Compound, Space group, Case, Method, Remark, Result
Ru, P63/mmc, "interstitial O, 96-site supercell", r²SCAN, not checked against measurements, "site preference ΔE = E(off-center O in V_Ru) − E(this configuration), with any replaced atom referenced to the bulk 0.26 eV"
Al, Fm-3m, "interstitial B, 108-site supercell", r²SCAN, not checked against measurements, "site preference ΔE = E(off-center B in V_Al) − E(this configuration), with any replaced atom referenced to the bulk 0.66 eV"